Computed values

compound & system & functional & remark & result \\
\hline
reaction Rh(C2H4)2(Cp)* → Rh(C2H4)2* + (Cp)* on Rh(111) precovered with 1.9 (Cp) per nm² & lateral cell area: 1.57 nm² & r2SCAN+rVV10//rev-vdW-DF2 & the same calculation in rev-vdW-DF2 missed its lab check on clean surfaces' barriers; the energy of spin polarization is rev-vdW-DF2's; only an estimate, as no saddle converged; the slab's lower magnetic state isn't used & transition-state energy relative to the adsorbed reactant 0.88 eV \\
dissociation of adsorbed SiH2I2 into adsorbed SiH2I and I on Co/Si-terminated CoSi(100) with 20.5 preadsorbed Co atoms per nm² & lateral cell area: 1.17 nm² & rev-vdW-DF2 & this method missed its lab check on clean surfaces' barriers; an adsorbed state may be short-lived; it may split as it lands; further bonds break past the saddle & transition-state energy relative to the adsorbed reactant 0.07 eV \\
breakdown of Ir(CH2CHCH)(CO)3 already adsorbed on iridium (211) into Ir(CO)3* and CH2CHCH* & - & r2SCAN+rVV10//rev-vdW-DF2 & the same calculation in rev-vdW-DF2 missed its lab check & transition-state energy relative to the adsorbed reactant 0.26 eV \\
reaction NiCp(NO)* → Ni(Cp)* + NO* on Al/Ni-terminated NiAl(110) precovered with 4.3 C2H5 per nm² & lateral cell area: 0.94 nm² & RPBE//rev-vdW-DF2 & the layer rearranges into a higher form than its reference, and a lower one may exist; the barrier may be too high, as the path starts above the reactants' lowest state; the reactant is unbound in this method, so this means little & transition-state energy relative to the adsorbed reactant 0.80 eV \\
reaction AlH* → Al* + H* on Al/Cu-terminated η2-CuAl(001) (axes b < c < a) & - & r2SCAN+rVV10//rev-vdW-DF2 & the same calculation in rev-vdW-DF2 missed its lab check & transition-state energy relative to the adsorbed reactant 0.78 eV \\
reaction Ru(C2H5)Cp(CO)2* → Ru(cyclo[CCHCHCHCH])(C2H5)(CO)2* + H* on Ru(10-15) precovered with 8.9 CO per nm² & lateral cell area: 1.69 nm² & RPBE//rev-vdW-DF2 & the barrier may be far too high, as the path may not begin at the reactant's lowest pose; the reactant is unbound in this method, so this means little & transition-state energy relative to the adsorbed reactant 1.22 eV \\
reaction Hf(HN(CH3)2)(N(CH3)2)3N* → Hf(N(CH3)2)3N* + HN(CH3)2* on Hf/N-terminated HfN(100) & - & optB88-vdW//rev-vdW-DF2 & the same calculation in rev-vdW-DF2 missed its lab check; only an estimate, as no saddle converged & transition-state energy relative to the adsorbed reactant 0.95 eV \\
reaction Ni(tmeda)(C2H4)Cl* → Ni(tmeda)Cl* + C2H4* on Al-terminated Ni2Al3(10-11) & tmeda: tetramethylethylenediamine & r2SCAN+rVV10//rev-vdW-DF2 & the same calculation in rev-vdW-DF2 missed its lab check; the saddle has no imaginary mode on a rigid slab & transition-state energy relative to the adsorbed reactant 0.03 eV \\
the reaction N(CH3)2* → CH3NCH2* + H* on Al/Cu-terminated θ-CuAl2(101) & - & rev-vdW-DF2 & this method missed its lab check & transition-state energy relative to the adsorbed reactant 1.55 eV \\
reaction AlCpCl* → AlCl* + (Cp)* on Al-terminated D023-ZrAl3(110) & - & rev-vdW-DF2 & this method missed its lab check & transition-state energy relative to the adsorbed reactant 0.35 eV \\
the reaction Mo(cyclo[CCHCHCHCH])(Cp)* → Mo(Cp)* + cyclo[CCHCHCHCH]* on Mo/N-terminated β-Mo2N(001) & - & optB88-vdW//rev-vdW-DF2 & the same calculation in rev-vdW-DF2 missed its lab check; an adsorbate's ring lies on the surface, and has nearly left its metal; the saddle has no imaginary mode on a rigid slab; the barrier may be too low, as DFT didn't follow the whole path; the barrier may be far too high, as the path may not begin at the reactant's lowest pose & transition-state energy relative to the adsorbed reactant 1.24 eV \\
SiH2Cl2(a) → SiHCl2(a) + H(a) on Si-terminated TaSi2(10-12) predosed to a coverage of 9.2 Cl atoms/nm² & lateral cell area: 1.53 nm² & rev-vdW-DF2 & this method missed its lab check on clean surfaces' barriers; the surface itself rearranges; the layer rearranges into a lower form than its reference; it may split as it lands; the layer has a lower arrangement that the search missed; the barrier may be too high, as the path starts above the reactants' lowest state; counts from the reactant's rearranged layer; the top may be too high, as its layer is in a higher form than the reactant's; may include a further rebuilding of the surface; the layer is metastable & transition-state energy relative to the adsorbed reactant 2.43 eV \\
CH3OH* dissociation to CH2OH* + H* on CO/Mo(321) with 9.0 CO species/nm² & lateral cell area: 1.11 nm² & RPBE//rev-vdW-DF2 & the layer has a lower arrangement that the search missed; the search may have missed a lower arrangement of the layer & transition-state energy relative to the adsorbed reactant 1.82 eV; transition-state energy relative to that on the clean surface, both referenced to the gas phase 1.17 eV \\
reaction Sc(Me-amd)3* → Sc(CH3NC(CH3)NCH2)(Me-amd)2* + H* on Al/Sc-terminated Al3Sc(111) precovered with 2.5 CH3CH(CH2)CH3 per nm² & 2.03 nm² cell, Me-amd: N,N'-dimethylacetamidinate & r2SCAN+rVV10//rev-vdW-DF2 & the same calculation in rev-vdW-DF2 missed its lab check on clean surfaces' barriers & transition-state energy relative to the adsorbed reactant 1.08 eV; apparent activation energy relative to the gas-phase reactant -0.99 eV; transition-state energy relative to that on the clean surface, both referenced to the gas phase 0.73 eV \\
reaction Mo(N(CH3)2)4* → Mo(N(CH3)2)3* + N(CH3)2* on Si-terminated tetragonal MoSi2(112) precovered with 1.2 N(CH3)2 per nm² & lateral cell area: 1.65 nm² & RPBE//rev-vdW-DF2 & the saddle has no imaginary mode on a rigid slab; the barrier may be too low, as DFT didn't follow the whole path & transition-state energy relative to the adsorbed reactant 0.00 eV; reverse reaction barrier with respect to separately adsorbed products 2.73 eV; apparent activation energy relative to the gas-phase reactant -0.15 eV \\
bond scission in NbCl5* yielding NbCl4* + Cl* on Si-terminated NbSi2(10-12) after adsorption of an additional 13.7 Si atoms nm⁻² & lateral cell area: 1.53 nm² & RPBE//rev-vdW-DF2 & a ligand has nearly left the adsorbed molecule; the layer has a lower arrangement that the search missed; the surface itself rearranges & transition-state energy relative to the adsorbed reactant 0.12 eV \\